crystal & case & method & effective coordination number of N & mean bond length of N [Å] \\
\hline
rock salt Al0.67Sc0.33N with P on 8.33% of the anion sites & stress-free, one quasi-random Al32Sc16P4N44 cell & r²SCAN+rVV10 & 5.3 & 2.084 \\
AlN (wurtzite), Mg content 16.7% and Ta content 8.33% of cation sites & (0001) film, in-plane biaxial strain +2%, a single quasi-random Al$_{36}$Mg$_{8}$Ta$_{4}$N$_{48}$ configuration & r²SCAN+rVV10 & 3.8 & 1.933 \\
zinc and molybdenum co-doped zinc blende AlN, 12.5 at.% Zn and 4.17 at.% Mo on the cation sublattice & relaxed lattice parameters and positions (zero stress), one Al$_{40}$Zn$_{6}$Mo$_{2}$N$_{48}$ SQS, no configurational averaging & r²SCAN+rVV10 & 3.9 & 1.899 \\
GaN (wurtzite), Be content 12.5% and Hf content 12.5% of cation sites & relaxed lattice parameters and positions (zero stress), one Ga$_{36}$Be$_{6}$Hf$_{6}$N$_{48}$ SQS, no configurational averaging & r²SCAN+rVV10 & 3.9 & 1.940 \\
magnesium and zirconium co-doped zinc blende AlN, 25 at.% Mg and 25 at.% Zr on the cation sublattice & relaxed lattice parameters and positions (zero stress), one Al$_{24}$Mg$_{12}$Zr$_{12}$N$_{48}$ SQS, no configurational averaging & r²SCAN+rVV10 & 3.8 & 1.977 \\
rocksalt-structured Al$_{0.75}$Sc$_{0.25}$N with substitutional Ge (18.8% of cation sites) and charge-compensating cation vacancies (6.25% of cation sites) & relaxed lattice parameters and positions (zero stress), one Al$_{24}$Sc$_{12}$Ge$_{9}$N$_{48}$ SQS, no configurational averaging & r²SCAN+rVV10 & 5.2 & 2.062 \\
calcium and zirconium co-doped zinc blende AlN, 8.33 at.% Ca and 8.33 at.% Zr on the cation sublattice & relaxed lattice parameters and positions (zero stress), one Al$_{40}$Ca$_{4}$Zr$_{4}$N$_{48}$ SQS, no configurational averaging & r²SCAN+rVV10 & 3.7 & 1.919 \\
wurtzite Al$_{0.75}$Sc$_{0.25}$N alloyed with Ga at 33.3% of the cation sites & relaxed lattice parameters and positions (zero stress), one Al$_{20}$Ga$_{16}$Sc$_{12}$N$_{48}$ SQS, no configurational averaging & r²SCAN+rVV10 & 3.8 & 1.949 \\
Ge-doped layered hexagonal Al$_{0.67}$Sc$_{0.33}$N with charge-compensating cation vacancies (Ge on 12.5%, vacancies on 4.17% of cation sites), layers held flat & relaxed lattice parameters and positions (zero stress), one Al$_{24}$Sc$_{16}$Ge$_{6}$N$_{48}$ SQS, no configurational averaging & r²SCAN+rVV10 & 4.2 & 2.002 \\
cubic zinc-blende Al$_{0.75}$Sc$_{0.25}$N with 8.33% of the cations substituted by La & relaxed lattice parameters and positions (zero stress), one Al$_{32}$Sc$_{12}$La$_{4}$N$_{48}$ SQS, no configurational averaging & r²SCAN+rVV10 & 3.6 & 1.955 \\
calcium and titanium co-doped GaN, hexagonal BN-like polymorph with planarity enforced, 12.5% and 12.5% of cation sites respectively & relaxed lattice parameters and positions (zero stress), one Ga$_{36}$Ca$_{6}$Ti$_{6}$N$_{48}$ SQS, no configurational averaging & r²SCAN+rVV10 & 3.7 & 1.990 \\
B-substituted Al$_{0.67}$Sc$_{0.33}$N in the layered hexagonal phase, kept flat, with B at 8.33% cation-site occupancy & film constrained in plane to the (0001) net of the wurtzite phase, equibiaxial strain -1%, alloy modeled by one Al$_{28}$Sc$_{16}$B$_{4}$N$_{48}$ SQS & r²SCAN+rVV10 & 3.0 & 1.808 \\